Computed values

| Crystal | Space group | Case | Functional | Remark | Result |
|---|---|---|---|---|---|
| α-quartz silica | P3221 | complex formed by silicon-site phosphorus and the oxygen self-interstitial (P_Si–O_i), charge -1, atom: O with 1 P at 1.58 Å and 1 Si at 1.84 Å, part of the defect | HSE06 ΔSCF on r²SCAN geometries | such values missed their lab check | core-level O 1s binding-energy shift (relative to the perfect crystal) -2.24 eV |
| indium zinc oxide (amorphous, 1 In per 3 Zn) | - | O atom (neighbours Zn at 1.94 Å (which has 4 O), Zn at 2.05 Å (5 O), In at 2.09 Å (5 O), In at 2.24 Å (5 O); 2.53 Å from the defect) at interstitial H (charge -1; as H on metal; nearest metals Zn at 1.6 Å, Zn at 1.8 Å, In at 2.2 Å, Zn at 2.6 Å and Zn at 3.4 Å) | LAK ΔSCF on r²SCAN geometries | not checked against measurements; a learned potential made the glass; usually not the lowest form at this charge; includes a lasting rearrangement of the glass; without the cell's charged background, about 0.2 eV higher per unit of positive charge | core-level O 1s binding-energy shift (relative to its element's mean in the defect-free film) 0.09 eV |
| F/Si(100)-(2×1) (1 ML, one F per dimer atom) | - | O atom (bonded to Mo) of intact adsorbed MoO2Cl2, areal coverage of 0.85 per square nanometer | PBEsol ΔSCF on r²SCAN+rVV10 geometries | not checked against measurements; a bond of the surface opens; less sure, as electrons probably drifted into a level that the hole pulls down | core-level O 1s binding-energy shift (relative to O bonded to Mo in gaseous MoO2Cl2) -1.28 eV |
| HfO2/Ge(001) interface | - | O atom (bonded to 3 Hf at 2.16 to 2.23 Å; 1.5 Å into the amorphous HfO2 from the interface) in a stack | r²SCAN ΔSCF on HSE06 geometries | atoms' shifts narrowly missed their lab check; one small model of the interface | core-level O 1s binding-energy shift (relative to the mean line inside the amorphous HfO2) -0.79 eV |
| indium zinc oxide (amorphous, 1 In per 5 Zn) | - | O atom (neighbours Zn at 1.97 Å (which has 4 O), Zn at 1.98 Å (4 O), Zn at 2.00 Å (3 O), In at 2.14 Å (5 O); 3.66 Å from the defect) at an O vacancy (charge 0; the missing O was bonded to 1 In and 3 Zn; nearest metals Zn at 1.6 Å, Zn at 1.7 Å, In at 2.2 Å, Zn at 2.6 Å and Zn at 3.1 Å) | HSE06 ΔSCF on r²SCAN geometries | not checked against measurements; a learned potential made the glass | core-level O 1s binding-energy shift (relative to its element's mean in the defect-free film) 0.55 eV |
| indium gallium oxide (amorphous, 3 In per 1 Ga) | - | O atom (neighbours Ga at 1.86 Å (which has 4 O), In at 2.13 Å (5 O), In at 2.21 Å (5 O); 2.43 Å from the defect) at an O vacancy (charge +2; the missing O was bonded to 3 In and 1 Ga; nearest metals In at 2.2 Å, Ga at 2.3 Å, In at 2.3 Å, In at 2.8 Å and Ga at 3.1 Å) | r²SCAN ΔSCF | not checked against measurements; a learned potential made the glass; without the cell's charged background, about 0.2 eV higher per unit of positive charge | core-level O 1s binding-energy shift (relative to its element's mean in the defect-free film) 0.59 eV |
| monoclinic hafnium oxide | - | complex formed by oxygen-site fluorine and an oxygen vacancy (FO–VO), charge +1, on the O site with 4 Hf at 2.14 to 2.25 Å and the O site with 3 Hf at 2.04 to 2.14 Å, atom: O with 4 Hf at 2.12 to 2.29 Å, 2.5 Å from the defect | HSE06 ΔSCF on r²SCAN geometries | such values missed their lab check | core-level O 1s binding-energy shift (relative to the same site in the perfect crystal) 0.39 eV; core-level O 1s binding-energy shift (relative to the mean over O's sites in the perfect crystal) 0.65 eV |
| SiO2 on Si(001) | - | O atom (bonded to 2 Si at 1.63 to 1.65 Å with an angle of 136°; 2.8 Å from the defect's centre; 1.9 Å into the amorphous SiO2 from the interface) at a Si dangling bond (backed by three O) with added SH (charge 0; 3.3 Å into the amorphous SiO2 from the interface) in a stack | r²SCAN ΔSCF on HSE06 geometries | atoms' shifts narrowly missed their lab check; one small model of the interface | core-level O 1s binding-energy shift (relative to the same atom without the defect) 0.19 eV |
| a-InGaZnO (In:Ga:Zn = 4:2:3) | - | O atom (of a hydroxyl; neighbours Ga at 1.97 Å (which has 4 O), Zn at 1.97 Å (4 O), In at 2.33 Å (6 O); H at 0.977 Å; 0.98 Å from the defect) at interstitial H (charge -1; as a hydroxyl; nearest metals Ga at 2.4 Å, Zn at 2.5 Å, Ga at 2.8 Å, Ga at 2.9 Å and In at 3.0 Å) | HSE06 ΔSCF on r²SCAN geometries | a learned potential made the glass; it may ionize in a larger cell; metals trap two of the electrons, and in HSE06 such forms are almost never as stable as charge +1; includes a lasting rearrangement of the glass; without the cell's charged background, about 0.2 eV higher per unit of positive charge | core-level O 1s binding-energy shift (relative to its element's mean in the defect-free film) 1.13 eV |
| InGaZnO4 (amorphous) | - | O atom (of those within 4 Å) whose 1s level changes most at an O vacancy holding two H (charge 0) | HSE06 ΔSCF on r²SCAN geometries | not checked against measurements; a learned potential made the glass; some sites aren't minima in HSE06; some sites include a lasting rearrangement of the glass | core-level O 1s binding-energy shift (relative to its element's mean in the defect-free film, mean over 15 sites) -0.15 eV; core-level O 1s binding-energy shift (relative to its element's mean in the defect-free film, lowest of 15 sites) -0.81 eV; core-level O 1s binding-energy shift (relative to its element's mean in the defect-free film, highest of 15 sites) 1.26 eV; scatter (1σ) of the core-level O 1s binding-energy shift (over 15 sites) 0.59 eV |
| indium gallium oxide (amorphous, 1 In per 5 Ga) | - | O atom (of a hydroxyl; neighbours Ga at 2.07 Å (which has 5 O), In at 2.24 Å (6 O), In at 2.26 Å (6 O); H at 0.978 Å; 0.98 Å from the defect) at interstitial H (charge +1; as a hydroxyl; nearest metals In at 2.4 Å, Ga at 2.5 Å, In at 2.6 Å, Ga at 3.0 Å and Ga at 3.4 Å) | HSE06 ΔSCF on r²SCAN geometries | a learned potential made the glass; without the cell's charged background, about 0.2 eV higher per unit of positive charge | core-level O 1s binding-energy shift (relative to its element's mean in the defect-free film) 1.15 eV |
| amorphous In-Ga-Zn oxide (In:Ga:Zn = 1:3:6) | - | O atom (neighbours Zn at 1.88 Å (which has 4 O), Zn at 1.94 Å (3 O), In at 2.11 Å (5 O), Zn at 2.41 Å (5 O); 3.21 Å from the defect) at an O vacancy (charge 0; the missing O was bonded to 1 Ga and 3 Zn; nearest metals Zn at 1.5 Å, Zn at 1.6 Å, Zn at 1.9 Å, Ga at 2.6 Å and Zn at 3.1 Å) | HSE06 ΔSCF on r²SCAN geometries | not checked against measurements; a learned potential made the glass; includes a lasting rearrangement of the glass | core-level O 1s binding-energy shift (relative to its element's mean in the defect-free film) -0.60 eV |
| indium zinc oxide (amorphous, 1 In per 2 Zn) | - | O atom (neighbours Zn at 1.92 Å (which has 4 O), Zn at 1.94 Å (3 O), Zn at 2.05 Å (4 O), In at 2.14 Å (6 O); 2.52 Å from the defect) at an O vacancy (charge 0; the missing O was bonded to 2 In and 2 Zn; nearest metals Zn at 1.7 Å, In at 1.8 Å, In at 2.1 Å, Zn at 2.9 Å and Zn at 3.5 Å) | LAK ΔSCF on r²SCAN geometries | not checked against measurements; a learned potential made the glass; it may ionize in a larger cell | core-level O 1s binding-energy shift (relative to its element's mean in the defect-free film) 0.06 eV |
| H-covered Ru(0001) (θ = 1 ML, fcc sites) | - | O atom (in HO2; bonded to O, and to 2 Ru of the surface) of reacted O2 (turned into HO2 (with H from the slab, on Ru)), areal coverage of 0.99 per square nanometer | r²SCAN ΔSCF on r²SCAN+rVV10 geometries | not checked against measurements; other products may be lower | core-level O 1s binding-energy shift (relative to O bonded to 2 H in gaseous H2O, after adding the adsorbate-free surface's work function) -3.55 eV; initial-state part of the O 1s shift (relative to O bonded to 2 H in gaseous H2O, after adding the adsorbate-free surface's work function) 2.80 eV; final-state (screening) part of the O 1s shift (relative to O bonded to 2 H in gaseous H2O, after adding the adsorbate-free surface's work function) -6.35 eV |
| amorphous In-Zn oxide (In:Zn = 1:1) | - | O atom (of a hydroxyl; neighbours Zn at 1.98 Å (which has 5 O), In at 2.24 Å (5 O); H at 0.999 Å; 1.0 Å from the defect) at interstitial H (charge -1; as a hydroxyl; nearest metals Zn at 2.4 Å, Zn at 2.4 Å, Zn at 2.5 Å, In at 2.7 Å and In at 3.0 Å) | HSE06 ΔSCF on r²SCAN geometries | a learned potential made the glass; it may ionize in a larger cell; metals trap two of the electrons, and in HSE06 such forms are almost never as stable as charge +1; without the cell's charged background, about 0.2 eV higher per unit of positive charge | core-level O 1s binding-energy shift (relative to its element's mean in the defect-free film) 0.04 eV |
| amorphous InGaZn4O7 with an amorphous Al2O3 overlayer | - | O atom (bonded to 2 Al at 1.73 to 1.78 Å and 1 Zn at 2.10 Å; 2.6 Å from the defect's centre; 0.2 Å into the amorphous InGaZn4O7 from the interface) at C on O's site with added H (charge -1; 1.6 Å into the amorphous InGaZn4O7 from the interface) in a stack | PBEsol ΔSCF on HSE06 geometries | atoms' shifts narrowly missed their lab check; one small model of the interface; a lower structure may be missing | core-level O 1s binding-energy shift (relative to the same atom without the defect) -0.60 eV; initial-state part of the O 1s shift (relative to the same atom without the defect) -0.48 eV; final-state (screening) part of the O 1s shift (relative to the same atom without the defect) -0.12 eV |
| Ga2O3 (amorphous) | - | O atom (neighbours Ga at 1.97 Å (which has 4 O), Ga at 2.00 Å (5 O), Ga at 2.03 Å (5 O), Ga at 2.24 Å (5 O)), pristine, quenched model 2 | HSE06 ΔSCF on r²SCAN geometries | not checked against measurements; a learned potential made the glass | core-level O 1s binding-energy shift (relative to its element's mean in the defect-free film) 0.34 eV |
| monoclinic HfO2(001) on amorphous SiO2 | - | O atom (bonded to 2 Hf at 2.04 to 2.05 Å and 1 La at 2.29 Å; bonded to the added La; 2.0 Å into the monoclinic HfO2 from the interface) at an O vacancy with 2 La in place of 2 Hf beside it (charge -1; spin moment 1 μB; 0.9 Å into the monoclinic HfO2 from the interface) in a stack | PBEsol ΔSCF on HSE06 geometries | atoms' shifts narrowly missed their lab check; one small model of the interface; the mean of any spin-split line; includes a wider rearrangement of the stack | core-level O 1s binding-energy shift (relative to the mean line inside the monoclinic HfO2 without the defect) -0.74 eV |
| bare Al(111) slab | - | O atom (bonded to H, and to 3 Al of the surface) of intact adsorbed OH, areal coverage of 0.91 per square nanometer | r²SCAN ΔSCF on r²SCAN+rVV10 geometries | not checked against measurements | core-level O 1s binding-energy shift (relative to O bonded to 2 H in gaseous H2O, after adding the adsorbate-free surface's work function) -2.65 eV; initial-state part of the O 1s shift (relative to O bonded to 2 H in gaseous H2O, after adding the adsorbate-free surface's work function) 2.15 eV; final-state (screening) part of the O 1s shift (relative to O bonded to 2 H in gaseous H2O, after adding the adsorbate-free surface's work function) -4.80 eV |
| amorphous In-Ga-Zn oxide (In:Ga:Zn = 1:4:1) | - | O atom (neighbours Ga at 1.89 Å (which has 4 O), Ga at 1.98 Å (4 O), Ga at 1.98 Å (4 O), In at 2.57 Å (5 O); 2.51 Å from the defect) at an O vacancy (charge +2; the missing O was bonded to 2 In and 1 Ga; nearest metals Ga at 2.2 Å, In at 2.5 Å, In at 2.6 Å, Ga at 3.1 Å and In at 3.4 Å) | r²SCAN ΔSCF | not checked against measurements; a learned potential made the glass; without the cell's charged background, about 0.2 eV higher per unit of positive charge | core-level O 1s binding-energy shift (relative to its element's mean in the defect-free film) 1.24 eV |
| Al2O3 on Al0.25Ga0.75N(0001) | - | O atom (bonded to 3 Al at 1.81 to 1.97 Å; 3.2 Å into the amorphous Al2O3 from the interface at the N face (000-1) of Al0.25Ga0.75N) in a stack | PBEsol ΔSCF on HSE06 geometries | atoms' shifts narrowly missed their lab check; one small model of the interface; the glass has partly ordered | core-level O 1s binding-energy shift (relative to the mean line inside the amorphous Al2O3) -0.38 eV; initial-state part of the O 1s shift (relative to the mean line inside the amorphous Al2O3) -0.16 eV; final-state (screening) part of the O 1s shift (relative to the mean line inside the amorphous Al2O3) -0.22 eV |
| bare Mo(110) slab | - | O atom (bonded to 3 Mo of the surface) of the adsorbed product of the step OMe* → O* + CH3* (earlier: OMe is adsorbed alone), areal coverage of 0.89 per square nanometer | PBEsol ΔSCF on r²SCAN+rVV10 geometries | not checked against measurements; the product may have lower forms | core-level O 1s binding-energy shift (relative to O bonded to H and C in gaseous MeOH, after adding the adsorbate-free surface's work function) -3.90 eV |
| amorphous InGaZnO4 with an amorphous Al2O3 overlayer | - | O atom (bonded to 1 Ga at 1.87 Å, 2 Zn at 2.04 to 2.17 Å and 1 In at 2.17 Å; 3.5 Å from the defect's centre; 4.1 Å into the amorphous InGaZnO4 from the interface) at interstitial H (charge +1; 4.7 Å into the amorphous InGaZnO4 from the interface) in a stack | HSE06 ΔSCF | atoms' shifts narrowly missed their lab check; one small model of the interface; includes a wider rearrangement of the stack; not converged with the cell's size | core-level O 1s binding-energy shift (relative to the mean line inside the amorphous InGaZnO4 without the defect) 1.07 eV |
| bare Rh(111) | - | O atom (bonded to 3 Rh of the surface) of reacted O3 (split into O (on Rh) and O2 (on Rh)), coverage 1.01 per nm² | r²SCAN ΔSCF on r²SCAN+rVV10 geometries | not checked against measurements; other products may be lower | core-level O 1s binding-energy shift (relative to O bonded to O in gaseous O3, after adding the adsorbate-free surface's work function) -6.81 eV; initial-state part of the O 1s shift (relative to O bonded to O in gaseous O3, after adding the adsorbate-free surface's work function) -1.37 eV; final-state (screening) part of the O 1s shift (relative to O bonded to O in gaseous O3, after adding the adsorbate-free surface's work function) -5.44 eV |